DFT results

HSE06+D3 gives Al2TeS4 (space group C2/m) a calculated band gap of 2.50 eV.